First-principles data

amorphous SiO2 surface with an OH density of 4.1 nm⁻², full inhibitor layer of (3-aminopropyl)triethoxysilane (bound by APTES + H* → SiC7H18NO2* + C2H6O), 1.4 molecules per nm² in a 1.45 nm² surface cell; r2SCAN+rVV10 (remark: one patch of a glass that a learned potential made; the slab has a lower form); absolute energy of the slab's highest occupied level (vs. vacuum): -6.34 eV; LUMO energy of the slab relative to the vacuum level: -1.20 eV
hydrogen-terminated Si(111) surface with one H atom bonded to each topmost Si, reaction Si-H* + SiH3(NiPr2) → Si-SiH3* + HNiPr2 (ligand exchange on a hydrogen-ended surface), in-plane supercell area of 1.15 nm²; r2SCAN+rVV10 (remark: its k-points omit Γ, so the gap may be too wide); vacuum-aligned highest occupied eigenvalue of the initial slab: -5.05 eV; vacuum-aligned lowest empty level of the slab before the surface reaction: -3.62 eV; vacuum-referenced highest occupied level of the reacted slab once any volatile product has desorbed: -5.05 eV; E_LUMO of the reacted slab vs. vacuum (any gas-phase product removed): -3.62 eV
amorphous Si3N4 with NH2 and NH surface densities of 4.3 and 4.3 nm⁻², etch step (*N)2(*NH)SiF + H2O(g) → (*N)(*NH)SiF(OH) + *NH (H2O breaking the Si-N back bond (to *N)), 1.16 nm² slab cell, reaction at the Si with starting bonds of 1.61 Å to F and 1.70, 1.78 and 1.82 Å to N, of which the 1.82 Å one is cleaved; r2SCAN+rVV10 (remark: one patch of a glass that a learned potential made; one site of one small amorphous model; the surface is metastable, as it has a lower form); pre-reaction highest occupied energy level of the slab with respect to vacuum: -4.75 eV; LUMO level of the slab before the etch step (E_vac = 0): -0.89 eV; transition-state shift in the cell's outward dipole moment, referenced to the surface before the step: -0.03 e Å; Hirshfeld partial charge on the reacting nitrogen in the transition state: -0.34 e